| Compound | System | Theory | Remark | E_a from the adsorbed reactant [eV] | E_TS relative to the gas-phase reactant [eV] | Transition-state destabilization relative to the clean surface, both energies referenced to the gas (positive = less stable) [eV] |
|---|---|---|---|---|---|---|
| reaction MoCp(CO)2(NO)* → MoCp(CO)2* + NO* on Mo(110) precovered with 4.6 H per nm² | supercell area of 1.75 nm² | rev-vdW-DF2 | this method missed its lab check on clean surfaces' barriers; only an estimate, as no saddle converged | 0.68 | -5.41 | 0.22 |